Computed values

With GGA-PBEsol, we obtain for the Mo_Hf defect in Hf2PdCu (P4/mmm) (1 out of 16) an energy of substitution of 1.09 eV. Calculations on the Pd_Rh defect in V6RhPt (Pm-3) (1 out of 4) with PET-OMAD-S (machine-learned potential) yield an energy of substitution of 0.62 eV. Calculations on Cu substituting for Ni in TaNi3 (Pm-3n) (1 in 24) with GGA-PBEsol yield an energy of substitution of 0.25 eV. Calculations on the Ni_Cu defect in Ag3Cu2 (I4/mmm) (1 out of 10) with HSE (remark: doubtful: it includes the strain energy of another functional's geometry) yield an energy of substitution of 0.42 eV. Calculations on the B_C defect (site 1 of 4) in SnSi7C8 (C2) (1 out of 24) with mBEEF (remark: doubtful: it includes the strain energy of another functional's geometry) yield an energy of substitution of 2.32 eV. With SevenNet-0 (machine-learned potential), we obtain for the Zn_Ag defect (site 4 of 7) in Pd3Ag13 (Amm2) (1 out of 26) an energy of substitution of -0.25 eV. With HSE, we obtain for As substituting for N in Na5MoNO4 (Cmcm) (1 in 4) an energy of substitution of 1.00 eV. Calculations on the Na_Ca defect in Sr4CaO5 (I4/m) (1 out of 4) with GGA-PBEsol yield an energy of substitution of 4.34 eV. Calculations on Os substituting for Fe in CaRuFeSi2 (I-4m2) (1 in 5) with r²SCAN yield an energy of substitution of -0.95 eV. Calculations on the C_N defect (site 3 of 3) in Ga4Al2N5P (R3) (1 out of 10) with r²SCAN yield an energy of substitution of 3.25 eV. With HSE, we obtain for the Te_Si defect (site 1 of 2) in SiO2 (P2_12_12_1) (1 out of 8) an energy of substitution of 7.42 eV. Calculations on the Mn_Mg defect (next to 12 Cu and 4 Mg) in SrMg3Cu8 (P3m1) (1 out of 9) with r²SCAN yield an energy of substitution of 0.40 eV. With r²SCAN, we obtain for the Cd_Ge defect (site 2 of 3) in CaGeO3 wollastonite (P-1) (1 out of 6) an energy of substitution of 6.61 eV. Calculations on the Nb_V defect in TiV2Co9 (P4/mmm) (1 out of 8) with mBEEF (remark: doubtful: it includes the strain energy of another functional's geometry) yield an energy of substitution of 0.19 eV. With OFR2, we obtain for the Sn_Si defect in D88 Zr5Si3 (1 out of 12) (remark: doubtful: it includes the strain energy of another functional's geometry) an energy of substitution of 0.88 eV. With PET-MAD-S 1.6 (machine-learned potential), we obtain for Ru substituting for In in PdIn (Pm-3m) (1 in 16) an energy of substitution of 1.95 eV. With r²SCAN, we obtain for the Ni_Pb defect in pyrite-type PbO2 (1 out of 8) an energy of substitution of 1.94 eV. With PET-OMat-S (machine-learned potential), we obtain for the Li_Zn defect in Ag2Zn2Sn (P4/mbm) (1 out of 12) an energy of substitution of -0.59 eV. With HSE, we obtain for the Cl_Br defect in a sheet of Cu2MoBr6 (1 out of 24) an energy of substitution of -0.32 eV. Calculations on Cu substituting for Zn (site 1 of 2) in HgZn2S3 (R3m) (1 in 8) with r²SCAN+rVV10 yield an energy of substitution of 1.72 eV. Calculations on the Zr_Nb defect (site 1 of 2) in TaNb2N3 (P-3m1) (1 out of 16) with SG4 yield an energy of substitution of -1.06 eV. Calculations on the C_N defect (3-fold site) in BaHf3N4 (P6_3/mmc) (1 out of 24) with HSE (remark: doubtful: it includes the strain energy of another functional's geometry) yield an energy of substitution of 2.26 eV. With r²SCAN+rVV10, we obtain for Cl substituting for Te (next to 2 Ba, 1 Ca and 3 Sr) in BaSr2CaTe4 (P2/m) (1 in 16) an energy of substitution of -0.27 eV. Calculations on Ga substituting for Zn in Ni3ZnC (Pm-3m) (1 in 8) with DFT-LDA (remark: doubtful: it includes the strain energy of another functional's geometry) yield an energy of substitution of -0.38 eV. Calculations on Al substituting for Ga in Y2Ir3GaSi4 (P-4m2) (1 in 4) with SevenNet-0 (machine-learned potential) yield an energy of substitution of -0.49 eV. Calculations on the Mn_Zn defect in cubic ZnS (1 out of 16) with HSE yield an energy of substitution of -0.37 eV. Calculations on Cu substituting for Ta in TaSi2 (P3212) (1 in 9) with DFT-LDA (remark: doubtful: it includes the strain energy of another functional's geometry) yield an energy of substitution of 3.19 eV. Calculations on Al substituting for Si (site 2 of 3) in GeSi7 (I-42m) (1 in 28) with AM05 (remark: doubtful: it includes the strain energy of another functional's geometry) yield an energy of substitution of 1.02 eV. With SCAN+rVV10, we obtain for the Sc_Ta defect in α-Ta2C (1 out of 18) (remark: doubtful: it includes the strain energy of another functional's geometry) an energy of substitution of 0.40 eV. With r²SCAN-L, we obtain for the Ga_Pd defect (site 2 of 2) in Pd2Al (Pnma) (1 out of 16) (remark: doubtful: it includes the strain energy of another functional's geometry) an energy of substitution of 0.48 eV. Calculations on the Sb_S defect in GaS (R-3m) (1 out of 26) with r²SCAN+D3(BJ) yield an energy of substitution of 2.77 eV. Calculations on the Sb_Se defect (site 2 of 2) in NbSe2 (P6_3/mmc) (1 out of 32) with r²SCAN+D3(BJ) yield an energy of substitution of 2.05 eV.